Simulation summary

Task: estimate the r²SCAN+rVV10 on rescaled r²SCAN geometries result for an O interstitial defect (Oᵢ) in Ti₂AlN in P6₃/mmc (p(H₂O) = p(H₂) = 1 bar, assuming no compound formation) (remark: not checked against measurements; beyond the dilute limit, so only a formal value).
Answer: log10 of the oxygen solubility (atoms per host atom) at 100 °C 18.8, log10 of the oxygen solubility (atoms per host atom) at 400 °C 9.2 and log10 of the oxygen solubility (atoms per host atom) at 800 °C 5.0

Q: What does r²SCAN on HSE06 geometries give for Te on O's site in wurtzite ZnO in P63mc (charge +1, spin 1/2, about C1 symmetry, nucleus: O with 4 Zn at 1.94 to 1.99 Å, 3.25 Å from the atom with the most spin) (remark: in a test radical the isotropic part was over 25% off the all-electron value)?
A: The isotropic hyperfine interaction with the oxygen-17 nucleus is -10.5 MHz and the axial component of the ¹⁷O hyperfine tensor, (A∥ − A_iso)/2 is -6.58 MHz.

Task: estimate the ωB97M-V/SMD//B3LYP-D4 with no outer waters result for the aqueous conversion of [Hf(C6H5O)(OH)(H2O)6]²⁺ (dodecahedral, singlet, ligand bound by 1 phenolic O) to [Hf(C6H5O)(OH)(H2O)4]²⁺ (octahedral, singlet, ligand bound by 1 phenolic O) (balanced by liquid water; ligand, in any protonation state: phenolate) (remark: not checked against measurements).
Answer: ΔG° at 25 °C 0.7 kJ/mol

Q: What does ωB97M-V/SMD//B3LYP-D4 give for SiF₃–OSiH₃ + H2O (aqueous Si–O cleavage assisted by HF, SiO₂ cluster model) (3 extra explicit H2O, [etchant] = 1 M, associative pathway) (remark: this method missed its lab check; the change with temperature is unreliable; another of the molecules may react from a side branch more easily)?
A: The activation free energy at 80 °C (largest rise from the reactants or any earlier minimum) is 54.7 kJ/mol.

Q: What does RPBE//rev-vdW-DF2 give for atomic H adsorbed on Ru(0001) precovered with 1.3 cod per nm² (1.59 nm² cell, cod: 1,5-cyclooctadiene) (remark: the same calculation in rev-vdW-DF2 missed its lab check on clean surfaces; the clean surface's cell may differ in width)?
A: The adsorption energy difference from the bare surface (positive if weaker) is 0.01 eV.

Q: What does RPBE on rescaled rev-vdW-DF2 geometries give for H migration (outward) at Al₃Ti(110) (Al termination) (H areal density 1.4 nm⁻², from the energetically preferred site 2.15–5 Å below the surface to that in the top 2.15 Å) (remark: not checked against measurements)?
A: The overall ΔE‡ (no ZPE correction) is 0.21 eV.

Task: estimate the LAK on r²SCAN geometries result for an O atom (bonded to 4 Zn; 2.01 Å from the defect) at interstitial H (charge +1; as a hydroxyl; nearest metals In at 2.5 Å, Zn at 2.5 Å, Zn at 2.6 Å, Zn at 2.8 Å and Zn at 2.8 Å) in amorphous indium-zinc oxide (1:5 In:Zn) (remark: such values missed their lab check; a learned potential made the glass; includes a lasting rearrangement of the glass).
Answer: oxygen-17 quadrupolar coupling C_Q -2.10 MHz

Q: What does r2SCAN give for an O atom (bonded to 3 In and 1 Zn; 3.35 Å from the defect) at an O vacancy (charge +2; the missing O was bonded to 1 Ga and 3 Zn; nearest metals Zn at 2.4 Å, Zn at 2.5 Å, Zn at 2.6 Å, Ga at 2.7 Å and In at 3.1 Å) in a-In–Ga–Zn–O with cation ratio In:Ga:Zn = 3:2:1 (remark: not checked against measurements; a learned potential made the glass; without the cell's charged background, about 0.2 eV higher per unit of positive charge; with the core hole its sign may differ)?
A: The O 1s binding energy shift without final-state effects, relative to the O average in the defect-free film is -0.22 eV and the initial-state O 1s core-level binding energy shift relative to the same atom in the defect-free structure is -0.03 eV.

Q: What does PBE0-D3(BJ)/SMD//B3LYP-D4 with 12 explicit outer waters give for the aqueous equilibrium [Bi(C2H8N2)(H2O)5]³⁺ + C2H8N2 ⇌ [Bi(C2H8N2)2(H2O)4]³⁺ + H2O (ligand, in any protonation state: ethylenediamine) (remark: the same calculation in ωB97M-V/SMD missed its lab check; the method's mean absolute error on like measurements is 3.3 log units; a structure keeps a stray imaginary mode)?
A: The log K for binding at 25 °C is 8.1.

Q: What does r²SCAN+rVV10 give for the band of the bend of OH bonded to Si (mixed with the Si-O stretch of OH bonded to Si; motion of the slab's own bonds; the 3rd highest in wavenumber of 3 such; one mode per cell) at the reacting site before the step (O)2Hf(NEtMe)2* + H2O → (O)2Hf(NEtMe)(OH)* + HNEtMe (earlier: Hf(NEtMe)4 binds at O-H and loses NEtMe as HNEtMe, then the grafted group loses NEtMe as HNEtMe to another O-H) on amorphous SiO2 with 4.1 OH per nm² (1.5 nm² cell) (remark: such values missed their lab check in r2SCAN+rVV10; one small patch, and a learned potential made the glass; less sure, as it couples to atoms that were held)?
A: The harmonic frequency is 860 1/cm.

Q: What does RPBE give for a Si dangling bond (backed by two Si and one Ge, a model of the Pb1 centre) near the interface of SiO2 on Si0.75Ge0.25(001) strained to Si (1.0 Å into the Si0.75Ge0.25 from interface 1, total charge 0, reaction: Si• + H2S → Si-SH + H) (remark: one path at one site in one model; an end point may not be fully relaxed; not checked against measurements)?
A: The formation energy of the initial state from the neutral dangling bond and gas-phase H₂S is 0.87 eV and the saddle-point energy relative to the neutral dangling bond and H₂S at infinite separation is 2.72 eV.

Task: estimate the HSE06 ΔSCF on r²SCAN+rVV10 geometries result for a C atom (in C2H6ClSi; bonded to 3 H and Si; one of 2 alike) of reacted SiMe2Cl2 (split into C2H6ClSi (on O and Zr) and Cl (on Zr)) on pristine monoclinic ZrO₂(-111) (surface concentration Γ = 0.75 nm⁻²) (remark: its lab check passed, but had no case like this; other products may be lower).
Answer: C 1s BE (vs. E_vac of the adsorbate-free surface, one-point calibration to experiment) 289.65 eV

Task: estimate the TASK on r²SCAN geometries result for Ti-substituted Zn₂SnO₄ (P₄₁₂₂) (6.25% Sn-site substitution, [Ti] = 7.7×10²⁰ cm⁻³) (periodic dopants in the neutral charge state, lattice vectors of the r2SCAN-relaxed undoped host, spin-orbit effects omitted) (remark: not checked against measurements).
Answer: band center of the second-lowest Ti d-derived conduction-band level relative to E_VBM 6.06 eV, bottom of the second-lowest titanium d level in the conduction band above the valence band edge 5.87 eV, upper band edge of the 2nd-lowest Ti d level in the CB above the VB edge 6.37 eV, second-lowest CB Ti d level occupation 0.0 % and Ti projection of the second-lowest Ti d-like band in the CB 42 %

Task: estimate the HSE06-D3//r²SCAN+rVV10 result for AsH₃* on m-HfO₂(001) fluorinated with 7.6 bridging F per nm² (associative (non-dissociative) adsorption at 0.95 nm⁻²) (remark: not checked against measurements; one of several forms of this termination; the surface is metastable, as it has a lower form).
Answer: adsorption energy, defined as E(adsorbate/surface) − E(surface) − E(free adsorbate) -0.83 eV

Task: estimate the transition-state theory with Eckart tunneling on PW6B95-D3(BJ)//ωB97X-D3(BJ) result for the vapor-phase conversion of RhCl₃ into Rh(C₂H₅)Cl₃I via CH₃CH₂I oxidative addition (remark: the same calculation in ωB97M-V missed its lab check on rates; a ground state's spin is unsure; needs a change of spin, so may be far slower; another path, which needs no crossing of spins, may set the rate; may be far slower at low pressure; backside and radical paths weren't searched).
Answer: log10 of the high-pressure rate constant k_∞ (cm³ molecule⁻¹ s⁻¹) on the triplet potential energy surface at T = 100 °C -16.6, log10 of the high-pressure rate constant k_∞ (cm³ molecule⁻¹ s⁻¹) on the triplet potential energy surface at T = 200 °C -16.1, log10 of the high-pressure rate constant k_∞ (cm³ molecule⁻¹ s⁻¹) on the triplet potential energy surface at T = 300 °C -15.7 and log10 of the high-pressure rate constant k_∞ (cm³ molecule⁻¹ s⁻¹) on the triplet potential energy surface at T = 400 °C -15.4

Task: estimate the HISS result for an O vacancy near the interface of amorphous SiO2 on monolayer MoS2 (5.5 Å into the amorphous SiO2 from interface 2, at a site bonded to 2 Si, Fermi level at the VBM of monolayer MoS2, against O2 molecules) (remark: one site in one model; not checked against measurements).
Answer: formation energy, charge state +1 7.14 eV and formation energy, charge state 0 5.48 eV